Computed values

Within DFT (r2SCAN), cubic ordered Cd0.75Zn0.25O [P-43m] (at 300 kelvin) is found to have a 50% thermal conductivity accumulation frequency at 100 nm grain size of 63 cm⁻¹ and a 90% thermal conductivity accumulation frequency at 100 nm grain size of 132 cm⁻¹.
hexagonal Ni2La2GeAs [P-6m2] was studied in DFT (r2SCAN), where its superconducting transition temperature for μ* = 0.10 equals 0.13 K and its superconducting transition temperature for μ* = 0.16 equals 0.00 K.
Within r2SCAN+rVV10 and r2SCAN, orthorhombic AlScBa2Se5 [Cmc21] (remark: signs depend on the cell's orientation) is found to have a piezoelectric strain coefficient d15 of 1.5 pC/N, a piezoelectric strain coefficient d24 of -0.1 pC/N, a piezoelectric strain coefficient d31 of -0.7 pC/N, a piezoelectric strain coefficient d32 of 10.9 pC/N and a piezoelectric strain coefficient d33 of -7.8 pC/N.
Within HSE06+SOC, electrons in B20 RuSi is found to have an absolute Seebeck coefficient S(T = 300 K) at doping level N = 1e+18 cm⁻³ of -782 μV K⁻¹, an absolute Seebeck coefficient S(T = 300 K) at doping level N = 1e+19 cm⁻³ of -584 μV K⁻¹, an absolute Seebeck coefficient S(T = 300 K) at doping level N = 1e+20 cm⁻³ of -385 μV K⁻¹ and an absolute Seebeck coefficient S(T = 300 K) at doping level N = 1e+21 cm⁻³ of -188 μV K⁻¹.
Within r2SCAN+SOC, holes in rhombohedral Cr2PbTl2O8 [R-3m] is found to have an absolute Seebeck coefficient S(T = 900 K) at doping level N = 1e+18 cm⁻³ of 800 μV K⁻¹, an absolute Seebeck coefficient S(T = 900 K) at doping level N = 1e+19 cm⁻³ of 602 μV K⁻¹, an absolute Seebeck coefficient S(T = 900 K) at doping level N = 1e+20 cm⁻³ of 403 μV K⁻¹ and an absolute Seebeck coefficient S(T = 900 K) at doping level N = 1e+21 cm⁻³ of 204 μV K⁻¹.
Ge3SeS2 [P21/m] was studied in r2SCAN+rVV10, where its mean atomic volume equals 21.7 Å^3/atom.
Electrons in orthorhombic BeZnTe2 [Pmn21] was studied in r2SCAN+SOC, where its maximum PF/τ at 300 K equals 16 ×10¹⁰ W/(m K² s), its maximum PF/τ at 600 K equals 57 ×10¹⁰ W/(m K² s) and its maximum PF/τ at 900 K equals 110 ×10¹⁰ W/(m K² s).
Within DFT (r2SCAN), tetragonal Ni4Zr3Sb2As2 [I-42m] (at 300 kelvin) is found to have a 50% thermal conductivity accumulation frequency at 100 nm grain size of 77 cm⁻¹ and a 90% thermal conductivity accumulation frequency at 100 nm grain size of 175 cm⁻¹.
Electrons in BaPdS2 [Cmcm] was studied in r2SCAN+SOC (remark: The undoped crystal's own electrons and holes change the coefficient by 10 μV/K or more up to 10¹⁹ per cm³ at 600 K and up to 10²⁰ at 900 K, and the second set's often at heavier doping and lower temperature too. Those values hang on the gap, and on giving electrons and holes the same relaxation time. r2SCAN usually makes a gap too narrow. HSE06 gives these bands a gap of 1.19 eV), where its absolute Seebeck coefficient S(T = 300 K) at doping level N = 1e+18 cm⁻³ equals -423 μV K⁻¹, its absolute Seebeck coefficient S(T = 300 K) at doping level N = 1e+19 cm⁻³ equals -238 μV K⁻¹, its absolute Seebeck coefficient S(T = 300 K) at doping level N = 1e+20 cm⁻³ equals -97 μV K⁻¹ and its absolute Seebeck coefficient S(T = 300 K) at doping level N = 1e+21 cm⁻³ equals -73 μV K⁻¹.
Holes in orthorhombic Sr2LiNH2 [Pnma] was studied in r2SCAN+SOC (remark: The holes are so heavy that they may hop rather than move in bands, which the calculation assumes), where its absolute Seebeck coefficient S(T = 900 K) at doping level N = 1e+18 cm⁻³ equals 872 μV K⁻¹, its absolute Seebeck coefficient S(T = 900 K) at doping level N = 1e+19 cm⁻³ equals 681 μV K⁻¹, its absolute Seebeck coefficient S(T = 900 K) at doping level N = 1e+20 cm⁻³ equals 483 μV K⁻¹ and its absolute Seebeck coefficient S(T = 900 K) at doping level N = 1e+21 cm⁻³ equals 282 μV K⁻¹.
monoclinic Co3O2F4 [P21/c] was studied in r2SCAN+U, where its highest phonon frequency ω_max equals 772 cm⁻¹, its highest zone-center longitudinal optical phonon frequency equals 765 cm⁻¹, its phonon band center equals 314 cm⁻¹, its Debye temperature ΘD based on the mean phonon frequency ⟨ω⟩ equals 602 K, its max. phononic bandgap width equals 145 cm⁻¹ and its zero-point energy (ZPE) equals 58.4 meV per atom.
SrTa2O6 [P4/mmm] (at 300 K) was studied in DFT (r2SCAN), where its κL equals 8.4 W/m·K, its κ_lat without phonon-isotope scattering equals 8.4 W/m·K, its lattice thermal conductivity including grain-boundary scattering (100 nm grains) equals 6.9 W/m·K, its thermal diffusivity of the lattice equals 3.5 mm²/s, its volumetric specific heat at constant volume equals 2.38 MJ/(m³ K) and its heat-capacity-weighted phonon–phonon linewidth in per cent of frequency equals 2.9.
Within DFT (r2SCAN), ilmenite-type TiMgO3 is found to have an average total dielectric constant (electronic + ionic) of 17.5, a mean polar phonon frequency of 89 meV and an average phonon energy ⟨ħω⟩ of 50 meV. In the lab, it shows a static permittivity of 17 (ceramic, at 1 MHz).
Within PBEsol on HSE06 bands, electrons in orthorhombic Ta3N5 (remark: Along at least one direction, the mobility isn't converged; The power factor isn't converged with the carriers' mesh of wavevectors) is found to have an effective density of states (300 K) of 1.8 ×10¹⁹ per cm³, a modelled thermoelectric power at 1 × 10¹⁸ carriers/cm³ and 300 K of -420 μV K⁻¹, an electronic dielectric constant of 8.90, a static relative permittivity of 45.0 and an energy of the highest-frequency phonon mode of 119 meV.
Within DFT (r2SCAN), orthorhombic LaS2 is found to have a strongest IR peak position of 187 cm⁻¹, an intensity of the strongest infrared line of 398 km/mol, a total IR intensity of 1306 km/mol and a highest polar LO phonon frequency of 447 cm⁻¹.
AgGe2As3 [Cc] was studied in DFT (r2SCAN), where its vibrational contribution to the free energy at 50 K equals 29 meV per atom, its vibrational contribution to the free energy at 100 K equals 24 meV per atom, its vibrational contribution to the free energy at 200 K equals 2 meV per atom, its vibrational contribution to the free energy at 298 K equals -31 meV per atom, its vibrational contribution to the free energy at 600 K equals -174 meV per atom and its vibrational contribution to the free energy at 1000 K equals -423 meV per atom.